amorphous InGaZnO4 of low density (5.24 g/cm³), Zn atom (neighbours O at 1.91, 1.96, 1.97 and 2.17 Å; nearest metal Zn at 3.02 Å; 2.62 Å from the defect) at interstitial H (charge +1; as a hydroxyl; nearest metals Zn at 2.4 Å, In at 2.6 Å, Zn at 2.6 Å, Zn at 2.8 Å and In at 2.9 Å) | LAK on r2SCAN geometries (remark: such values missed their lab check; a learned potential made the glass) | ⁶⁷Zn C_Q 29.4 MHz | quadrupolar asymmetry parameter ηQ 0.25